Calculated properties

- gaseous RuHCl3⁻, doublet, anion of: trichlorohydridoruthenium: ωB97X-D3(BJ) (remark: a ground state's spin is unsure) distance between Ru and H 1.531 Å, smallest ruthenium–chlorine internuclear separation (central atom to ligand) 2.237 Å, largest Ru–Cl separation between centre and ligand 2.296 Å, Cl-Ru-Cl bond angle (min.) 103 °, widest angle at ruthenium between two Ru–Cl bonds 148 °, smallest angle between Ru–Cl and Ru–H bonds at the same Ru atom 96 °
- wurtzite-phase AlN (0001) layer between two grounded C-terminated TiC (111) contacts, 8 cation planes thick, rock-salt TiC strained to fit the film, abrupt single-domain model: PBEsol on r²SCAN+rVV10 geometries (remark: the same calculation in HSE06 missed its lab check) Schottky barrier for electrons ΦBn (P away from the contact) 1.04 eV, electron barrier height for polarization directed toward the interface 3.46 eV, hole SBH at the interface on the tail side of the polarization vector 3.25 eV, hole SBH at the interface on the head side of the polarization vector 0.83 eV
- Lu-doped rocksalt Al₀.₆₇Sc₀.₃₃N with 16.7% of the cation sites substituted, stress-free, one quasi-random Al24Sc16Lu8N48 cell: DFT-LDA (remark: not checked against measurements) unit-cell parameter a 4.300 Å
- CNH2 adsorbed on N/Ti-terminated TiN(100): optB88-vdW//rev-vdW-DF2 (remark: the same calculation in rev-vdW-DF2 missed its lab check) formation energy w.r.t. CH₄(g) + NH₃(g) + H₂(g) 2.73 eV